Computed values

Q: What does GGA-PBE give for O_i^0 in tetragonal O6Pb2SnTi (#107) (30 atoms/cell)?
A: The net spin moment of the cell is 2 μB and the largest spin moment on one atom is 1.242 μB.

Task: estimate the GGA-PBE result for In_Al^0 in tetragonal AlInSb2 (#115) (32-atom supercell, referenced to the pure elements) (remark: doubtful: it includes the strain energy of another functional's geometry).
Answer: formation energy 0.29 eV

Task: estimate the GGA-PBE result for the (001) surface plane of C49-Si2Ti (7.2 Å thick film).
Answer: surface energy 1.62 J/m²

Task: estimate the GGA-PBE result for Si_N in orthorhombic H2LiN (#70) (with 12.5% silicon).
Answer: lattice constant a 7.141 Å, lattice constant b 7.750 Å, lattice constant c 10.62 Å, mean distance from the doped site to its 2 nearest neighbours 1.526 Å and change in volume per atom 11.52 %

Q: What does rev-vdW-DF2 give for V_C^0 (site 2 of 2) in monoclinic C (#12) (36 atoms/cell)?
A: The mean outward shift of the defect site's first shell of neighbours is 0.048 Å and the largest shift of a host atom is 0.077 Å.

Q: What does GGA-PBE give for V_Hg^0 (site 3 of 3) in trigonal Cd3Hg3Se2Te4 (#156) (36-atom supercell, referenced to the pure elements) (remark: doubtful)?
A: The formation energy is 1.65 eV.

Q: What does GGA-PBEsol give for Br_Se (next to 3 Cu) in hexagonal CuLiNa2Se2 (#187) (1-in-18 replacement)?
A: The lattice constant a is 4.184 Å, the lattice constant c is 7.927 Å, the mean distance from the doped site to its 3 nearest neighbours is 2.673 Å and the change in volume per atom is 2.000 %.

Task: estimate the GGA-PBE result for the (100) surface plane of tetragonal S4TeZn5 (#119) (4.0 Å thick film).
Answer: mean distance to the nearest neighbour 2.300 Å, distance between the film's outermost nuclei 3.623 Å and shortest distance between two atoms 2.261 Å

Task: estimate the HSE06@PBE result for the (110) surface plane of zinc-blende MgSe (6.3 Å thick film).
Answer: calculated band gap 3.54 eV
In experiments on bulk MgSe (zinc blende, F-43m), the band gap is 4.05 eV (300 K).

Q: What does GGA-PBEsol give for the (11-20) surface of NbP (P-6m2) (8.2 Å film)?
A: The surface energy is 2.62 J/m².

Task: estimate the GGA-PBEsol result for a neutral Te-on-Th antisite in ThSbTe (P4/nmm) (24-atom cell).
Answer: density of states within about 0.4 eV of the Fermi level 0.456 states/eV per atom

Q: What does DFT-LDA give for Al_i^0 in trigonal Al2CNZr4 (#164) (32-atom supercell, referenced to the pure elements) (remark: doubtful: it includes the strain energy of another functional's geometry)?
A: The formation energy is -0.65 eV.

Task: estimate the PET-OMat-S (machine-learned potential) result for trigonal Al2AsCaIn (#156).
Answer: lowest optical phonon at the zone centre (negative if imaginary) 56.43 cm⁻¹

Task: estimate the GGA-PBEsol result for monoclinic GaN5Sc4 (#12).
Answer: volume 10.8 Å³ per atom

Task: estimate the revPBE result for Cd_Al (next to 2 Cu and 5 Pt) in rhombohedral Al4CuPt3 (#146) (with 12.5% cadmium).
Answer: density of states within about 0.4 eV of the Fermi level 0.163 states/eV per atom

Task: estimate the r²SCAN result for CrPAs (C2/m).
Answer: calculated band gap 0.00 eV

Task: estimate the GGA-PBE result for orthorhombic AlIn3P4 (#25).
Answer: formation energy -0.32 eV per atom

Q: What does MEAM (force field) give for the (100) surface plane of monoclinic CoFeNi (#12) (6.0 Å thick film)?
A: The surface energy is 1.84 J/m².

Task: estimate the GGA-PBE result for orthorhombic Al2Mg (#63).
Answer: density of states within about 0.2 eV of the Fermi level 0.415 states/eV per atom

Task: estimate the HSE06@PBE result for Al_Ga^0 in trigonal Al2As2GaP (#156) (24 atoms/cell).
Answer: calculated widest gap near the Fermi level 1.976 eV and calculated gap between filled and empty levels 1.976 eV

Task: estimate the r²SCAN result for orthorhombic Mo5Ti2 (#69).
Answer: density of states within about 0.4 eV of the Fermi level 0.837 states/eV per atom

Q: What does HSE06@PBE give for orthorhombic GaInP2 (#31)?
A: The calculated band gap is 1.53 eV.
In experiments on GaInP2 (phase not stated), the band gap is 1.8 eV.

Q: What does GGA-PBEsol give for V_Si^0 (site 5 of 7) in monoclinic GeSi7 (#6) (32 atoms/cell) (remark: doubtful)?
A: The net spin moment of the cell is 0.361 μB and the largest spin moment on one atom is 0.029 μB.

Task: estimate the GGA-PBE result for the (010) surface plane of M'-O4TaY (#13) (16.3 Å thick film).
Answer: electron affinity 3.31 eV

Task: estimate the GGA-PBEsol result for Mo_Nb in CInNb2 MAX phase (#194) (1-in-16 replacement).
Answer: density of states within about 0.4 eV of the Fermi level 0.448 states/eV per atom

Q: What does DFT-LDA give for a neutral Si vacancy (site 6 of 8) in GeSi2 (P3m1) (36-atom cell, Si-rich)?
A: The formation energy is 3.35 eV.

Q: What does HSE give for rhombohedral Li2NbO6Ta (#146) (remark: doubtful: it includes the strain energy of another functional's geometry)?
A: The energy of mixing from LiNbO3 and LiTaO3 in the R3c structure is 2.469 meV/atom.

Task: estimate the GGA-PBEsol result for the (100) surface of Ni2GeSi (Pmn21) (10.1 Å film).
Answer: surface energy 1.91 J/m²

Q: What does HSE06@PBE give for orthorhombic F2Pb?
A: The calculated smallest direct gap is 5.757 eV.
Measurements on F2Pb (CaF2 type, Fm-3m) find a band gap of 5.0 eV (approximate).

Q: What does rev-vdW-DF2 give for a two-dimensional structure of tetragonal MgO2Pb (#99) (layer number N = 1) (remark: doubtful)?
A: The electron affinity is 2.42 eV.

Task: estimate the GGA-PBE result for the (010) surface of RhPtO4 (Cmmm) (9.7 Å film).
Answer: surface energy 0.86 J/m²

Q: What does SevenNet-0 (machine-learned potential) give for monoclinic GeO4Sn (#14)?
A: The formation energy is -1.51 eV per atom.